Calculated properties

Calculations on hexagonal BaSrCu4 (P6/mmm) with WC yield a volume of 22 Å³ per atom.
Calculations on tetragonal Ca2SeH2 (I4/mmm) with r2SCAN meta-GGA yield an energy of formation of -1.3 eV per atom.